Simulation summary

crystal; space group; system; measured; theory; remark; total magnetic moment per atom [μB per atom]
β-MnO2; P42/mnm; (100) surface, 4.5 Å film; -; PW91; not the ground state; 1.00
BaFe2P2O8; P-1; -; -; r²SCAN; -; 0.62
YMoSe3; P3m1; sheet, 2 layers; -; LDA; -; 0.07
Cr2TiS4(001); C2/m; 15.8 Å thick layer; -; PBEsol; -; 0.54
tetragonal molybdenum dioxide(100); -; 7.0 Å thick layer; -; PBE; doubtful: the run may have ended in a false, metastable or unconverged electronic or spin state; 0.30
Fe2CoPt(010); Immm; 8.5 Å thick layer; -; LDA; -; 1.93
Mn3Sn; P63/mmc; (0001) surface, 4.2 Å film; -; LDA; -; 2.44
CoPd2Ni3(010); Amm2; 7.5 Å thick layer; -; WC; -; 0.83
MnFeCo(100); Fmm2; 4.1 Å thick layer; -; PBEsol; doubtful; 2.20
Fe2AsCl; P4mm; 2D sheet, 1-layer-thick film; -; rev-vdW-DF2; -; 1.17
TaTiSi2; -; film with its surfaces parallel to the (010) planes, thickness ≈ 10 Å, indices referred to the ordered cell, V substituted for the outermost Ta; -; r²SCAN; -; 0.31
CoCu; R-3m; -; -; PBE+rVV10L; -; 0.79
MnNiTe2; R3m; -; -; rev-vdW-DF2; -; 0.84
Rb2OsBr6(111); Fm-3m; 17.9 Å thick layer; -; r²SCAN; -; 0.22
FePt4Co2Ni; P-4m2; -; -; LDA; -; 1.02
Cr2VTe4(001); C2/m; 18.4 Å thick layer; -; PBE; -; 1.28
Ni (nickel); Fm-3m; -; saturation moment per atom = 0.6 μB (bulk); LDA; -; 0.64
KFeSe2; C2/c; (001) surface, 10.4 Å film; -; LDA; not the ground state; 0.64
FeCo2(11-20); P-6m2; 3.7 Å thick layer; -; LDA; -; 2.11
MnCoAl2; -; film with its surfaces parallel to the (110) planes, approx. thickness 8 Å, Ga instead of the outermost Al; -; r²SCAN; -; 0.94
CoSi2 (cobalt disilicide); -; film with its surfaces parallel to the (110) planes, approx. thickness 9 Å, Ti instead of the outermost Si; -; PBE; -; 0.00
Co2CrSi; Fm-3m; (110) surface, 6.0 Å film; -; PBE; -; 0.54
MnBiSbTe4; R3m; -; -; r2SCAN+rVV10; -; 0.71
CoCu3; Pm-3m; -; -; PBEsol; -; 0.30